Crystal, Symmetry, System, Theory, Remark, ΔH relative to R-3c [meV atom⁻¹]
cubic perovskite YAlO3, -, at p = 2 GPa, PBE, doubtful: it includes the strain energy of another functional's geometry, 102.2
LiNbO3, "R3c, No. 161", at p = 12 GPa, r²SCAN, doubtful: it includes the strain energy of another functional's geometry, -47.87
CuBiS3, C2/m, at 6 GPa, PBEsol, -, -149.0
Y2O3, "R-3, No. 148", at p = 2 GPa, optB88-vdW, doubtful: it includes the strain energy of another functional's geometry, 82.37
Sc2O3, "R-3, No. 148", at p = 4 GPa, r²SCAN, -, 75.63
LiNbS3, "R3c, No. 161", at p = 16 GPa, PET-OMAD-S (machine-learned potential), -, -129.7
LaFeO3, "Pm-3m, No. 221", at p = 3 GPa, PBE, doubtful: it includes the strain energy of another functional's geometry, 19.83